Simulation summary

formula, space group, case, theory, remark, result
CH3CH(CH3)N adsorbed on the (111) facet of CoSi2 with Si as the terminating layer, -, -, rev-vdW-DF2, this method missed its lab check, "formation energy referenced to gas-phase CH4, NH3 and H2 2.00 eV"
one Pd atom on free-standing monolayer h-BN with a single N vacancy, -, -, RPBE on r²SCAN+rVV10 geometries, the same calculation in r2SCAN+rVV10 missed its lab check, "E_bind at the most favourable binding site, free-atom reference, positive when bound 3.82 eV; saddle-point energy for passing through, measured from the free-atom limit 0.14 eV; energy of the lowest-energy site referenced to the adatom on the pristine sheet -3.34 eV; transition-state energy for passing through the sheet, relative to an adatom on the pristine sheet 0.62 eV"
"Ru(0001), with a quarter layer of O in hcp hollows (2×2)", -, "surface Ru atom (bonded to 9 Ru, and to Cl of the adsorbate; 1.2 Å below the adsorbate-free surface's top heavy atom; one of 3 alike) beside reacted MoOCl4 (split into Cl3MoO (on O and Ru) and Cl (on Ru)), coverage 0.99 per nm²", r²SCAN+rVV10, other products may be lower, min. Ru-Ru bond distance 2.57 Å; max. Ru-Ru bond distance 2.72 Å; Ru–Cl bond length to the adsorbate 2.43 Å
rutile-type IrO2, -, "single-crystalline, specularity parameter p = 0, average over crystal orientations", r²SCAN with spin–orbit coupling + a Boltzmann size-effect model, not checked against measurements; its bulk resistivity comes from a calculation that missed its lab check, "line resistivity at 295 K (5 nm CD, aspect ratio 1) 43.1 μΩ·cm; line resistivity at 295 K (10 nm CD, aspect ratio 1) 28.3 μΩ·cm; line resistivity at 295 K (20 nm CD, aspect ratio 1) 20.7 μΩ·cm; line resistivity at 295 K (50 nm CD, aspect ratio 1) 16.3 μΩ·cm"
Pt(MeCp)Me3 adsorbed on bare Rh(111), -, "non-dissociative adsorption, θ = 1.01 nm⁻²", r²SCAN+rVV10, "partly dissociated, with a bond stretched by over 18%", shortest Pt(adsorbate)-Rh(surface) bond length 2.61 Å; shortest C(adsorbate)-Rh(surface) bond length 2.07 Å; shortest H(adsorbate)-Rh(surface) bond length 1.90 Å; largest adsorption-induced change in Pt-C bond length 1.976 Å; largest C-C bond length change upon adsorption 0.090 Å; largest adsorption-induced change in C-H bond length 0.052 Å
amorphous SiO2 with 4.1 OH per nm², -, "inhibitor layer of acetic acid (bound by AcOH + OH* → C2H3O2* + H2O), 1.45 nm² cell", HSE06-D3(BJ)//r²SCAN+rVV10, r2SCAN+rVV10 missed its lab check on layers' densities and losses; one patch of a glass that a learned potential made; the slab has a lower form, mean reaction energy of the molecules added between 0 and 0.7 per nm² -0.17 eV; mean reaction energy of the molecules added between 0.7 and 1.4 per nm² 0.20 eV; mean reaction energy of the molecules added between 1.4 and 2.1 per nm² 0.03 eV; mean reaction energy of the molecules added between 2.1 and 2.8 per nm² 0.22 eV; mean reaction energy of the molecules added between 2.8 and 3.4 per nm² 0.14 eV; mean reaction energy of the molecules added between 3.4 and 4.1 per nm² 0.63 eV
bare Mo(110) surface, -, "reaction GaCl3 → GaCl2* + Cl* at a full inhibitor layer of aniline (bound by aniline → C6H6N* + ½ H2; 2.6 per nm²), less one molecule per cell,, surface cell area 1.54 nm², p = 10 Pa", transition-state theory on r²SCAN+rVV10, "not checked against measurements; from a constrained structure, not a true saddle; the top may be a constrained point on the way into the layer; with estimated vibrations", "log10 of the pre-exponential factor for the reaction from the adsorbed state in s⁻¹ at 250 °C 13.5; log10 of the first-order rate constant for reaction of the adsorbed species, in s⁻¹, at 250 °C 2.5"
"Si(GeH3)3–GeH3 + H2O (aqueous Si–Ge cleavage, SiGe cluster model)", -, "3 additional explicit water molecules, pure water, direct pathway without an adduct", ωB97M-V/SMD//B3LYP-D4, "this method missed its lab check; rough, as its top isn't a saddle; ωB97M-V's barriers for Ge and SiGe are far above those from measured etch rates", ΔG‡ at 25 °C (maximum rise in G from the reactants or any prior minimum) 136.5 kJ/mol; lg(k/s⁻¹) per bond from Eyring theory in pure H2O at 25 °C -11.1
beta-SiC, -, "carbon vacancy (VC), 3C polytype, charge +1, spin 1/2, about Cs symmetry, nucleus: Si with 4 C at 1.87 to 1.88 Å, 4.5 Å from the atom with the most spin, mean of 4 alike", HSE06, the isotropic part lacks core polarization, ²⁹Si principal hyperfine coupling constant (smallest in magnitude) -9.58 MHz; ²⁹Si A-tensor principal component of second-largest magnitude -10.1 MHz; ²⁹Si principal hyperfine coupling constant of largest magnitude -11.5 MHz
trigonal LiNbO3, -, molybdenum-for-lithium substitution (MoLi), DD-RSH-CAM, an unsure finite-size correction; a charge may not be stable, luminescence band width at 300 K for capture of a hole by the defect with charge +4 0.84 eV
gaseous SiMe2(OEt), -, name: ethoxodimethylsilicon, binary-encounter-Bethe (BEB) theory on Hartree-Fock orbitals with an ωB97M-V threshold, not checked against measurements, maximum total electron-impact ionization cross section 15.8 Å²; peak position of the electron-impact ionization cross section 74 eV
polar orthorhombic (Pca21) Hf0.5Zr0.5O2 with S on 3.12% of the anion sites, -, "zero stress, single Hf16Zr16O62S2 SQS, homogeneous polarization switching via the tetragonal phase", HSE06 on r²SCAN+rVV10 geometries, the tetragonal structure is distorted, calculated VBM–CBM gap (at the transition state) 4.07 eV
gaseous MoCp2(NH2), -, name: amidobis(cyclopentadienyl)molybdenum, ωB97M-V//ωB97X-D3(BJ), -, Mo 4d component of the MO hosting the attached electron after geometry relaxation of the anion 79 %; C 2p component of the MO hosting the attached electron after geometry relaxation of the anion 13 %; Mo 5s component of the MO hosting the attached electron after geometry relaxation of the anion 4 %; rms radius of the anion orbital holding the extra electron after geometry relaxation 1.6 Å
amorphous InGaZnO_x (In/Ga/Zn molar ratio 10/1/1), -, "O atom (bonded to 3 In at 2.10 to 2.12 Å), quenched, defect-free, sample ID 4", r2SCAN, such values missed their lab check; a learned potential made the glass, nuclear quadrupole coupling constant C_Q of ¹⁷O 4.87 MHz; asymmetry parameter of the nuclear quadrupole interaction 0.09
"NH3/Ti5Si3(0001), Si/Ti-terminated surface", -, surface cell area 1.44 nm², rev-vdW-DF2, -, work function at a coverage of 6.3 per nm² 2.27 eV; Bader net charge per adsorbed species (mean) at 6.3/nm² -0.10 e
elementary step Si3H8* + Cl* → SiH3SiH2SiH2* + HCl* on C49-phase TiSi2(021) with Si termination (axis order a < c < b), -, -, harmonic transition-state theory on r²SCAN+rVV10//rev-vdW-DF2, the same calculation in rev-vdW-DF2 missed its lab check on barriers; an adsorbate has partly split, "log₁₀(k1/s⁻¹), forward step, per site with θ = 1 for each adsorbed reactant, T = 200 °C -10.6; log₁₀(k1/s⁻¹), forward step, per site with θ = 1 for each adsorbed reactant, T = 300 °C -6.2; log₁₀(k1/s⁻¹), forward step, per site with θ = 1 for each adsorbed reactant, T = 400 °C -3.1"
gas-phase reaction WCl5 + cyclo[OSiH2OSiH2OSiH2] → W(OSiH2OSiH2OSiH2Cl)Cl4, -, second reactant: a molecular model of a siloxane ring of three Si; surface modeled: silica, ωB97X-D3(BJ), "the new group bends back onto the metal, which a surface may not allow; the bond is only partly broken in the product", r(W···Cl) in the product (cleaved bond) 2.69 Å; BO_Mayer(W–Cl) of the broken bond in the product 0.32; length of the new tungsten–oxygen bond in the reaction product 1.83 Å; product Mayer bond order for the newly created W–O bond 1.19; length of the new silicon–chlorine bond in the reaction product 2.11 Å; product Mayer bond order for the newly created Si–Cl bond 0.94
"NF3 adsorbed on Si(100)-(2×1), with one NH2 and one H on each dimer, and every NH2 on the same side of the row", -, "coverage 0.85 per nm², intact", r²SCAN+rVV10, "at best metastable, as a reacted form is lower in r2SCAN+rVV10", surface distortion energy 0.00 eV; adsorbate deformation energy 0.00 eV; adsorbate-surface interaction energy relative to the deformed fragments -0.18 eV; dispersion component of the adsorption energy from the nonlocal correlation functional -0.12 eV; ΔZPE of adsorption 0.01 eV; highest adsorbate harmonic frequency 1032 1/cm
MgF2(110), -, "reaction Mg* + 2 F* + DME(g) → Mg vacancy + MgF2(DME)(g) (DME = 1,2-dimethoxyethane) at a top Mg atom (originally bonded to 5 F), 1.58 nm² cell", rev-vdW-DF2//r²SCAN+rVV10, not checked against measurements, net reaction energy per atom removed 3.83 eV
O-site vacancy in 1:1 In:Ga amorphous oxide (cation atomic ratio), -, "EF at the CBM, referenced to ½O2", DD-PBE0, a learned potential made the glass; not checked against measurements, "standard deviation over samples of the formation energy at the most stable site, charge +2 0.22 eV; standard deviation over samples of the formation energy at the most stable site, charge 0 0.22 eV"
amorphous Al2O3 surface bearing 7.2 OH groups per nm², -, "reaction O-H* + MoO2Cl2 → O-MoO2Cl* + HCl at a full inhibitor layer of acetic acid (bound by AcOH + OH* → C2H3O2* + H2O; 5.4 per nm²), less one molecule per cell,, surface cell area 1.11 nm², p = 10 Pa", transition-state theory on optB88-vdW//r²SCAN+rVV10, not checked against measurements; one patch of a glass that a learned potential made; the reference layer relaxed to a lower form; the slab has a lower form; with estimated vibrations, "log10 of the net rate per site in s⁻¹ at 250 °C, ignoring competing reactions -2.3; log10 of the net rate per site in s⁻¹ at 400 °C, ignoring competing reactions -2.0; log10 of the net rate per site in s⁻¹ at 550 °C, ignoring competing reactions -1.7"
orthorhombic NaAuGe, Imm2, "r2SCAN-relaxed structure, a < b < c", r²SCAN with spin–orbit coupling + Boltzmann transport with a constant relaxation time, the same calculation in r2SCAN missed its lab check on Hall coefficients for a constant mean free path; so anisotropic that a polycrystal's value can lie far from the mean, "initial slope dρ_H/dB of the ordinary Hall resistivity for B ∥ a at 295 K (negative if electron-like) 3.99 ×10⁻¹⁰ m³/C; low-field Hall coefficient R0 for H ∥ b at T = 295 K 1.87 ×10⁻¹⁰ m³/C; low-field ordinary RH (295 K, H ∥ c) 3.73 ×10⁻¹⁰ m³/C; 295 K ordinary Hall coeff. (low field, avg. over directions, − for electrons, + for holes) 3.20 ×10⁻¹⁰ m³/C"
amorphous indium-zinc oxide (1:3 In:Zn), -, "In atom (bonded to 5 O; 3.42 Å from the defect) at interstitial H (charge -1; as H on metal; nearest metals Zn at 1.6 Å, Zn at 1.8 Å, Zn at 1.8 Å, Zn at 2.5 Å and Zn at 3.3 Å)", r2SCAN, "not checked against measurements; a learned potential made the glass; usually not the lowest form at this charge; without the cell's charged background, about 0.2 eV higher per unit of positive charge; with the core hole its sign may differ", In 1s XPS binding energy shift (initial-state approximation) referenced to the mean of all In sites in the defect-free film -0.03 eV; initial-state In 1s core-level binding energy shift relative to the same atom in the defect-free structure -0.12 eV
amorphous HfO2 film on amorphous Al2O3, -, O atom (bonded to 2 Al at 1.87 to 1.89 Å and 2 Hf at 2.19 Å; 0.3 Å into the amorphous HfO2 from the interface) in a stack, PBEsol ΔSCF on HSE06 geometries, atoms' shifts narrowly missed their lab check; one small model of the interface, "core-level shift (CLS) of O 1s from its mean binding energy at interior sites of the amorphous HfO2 0.60 eV; O 1s binding energy shift without final-state screening, measured from the average line inside the amorphous HfO2 0.06 eV; core-hole screening contribution to the O 1s shift with respect to the average line in the interior of the amorphous HfO2 0.54 eV"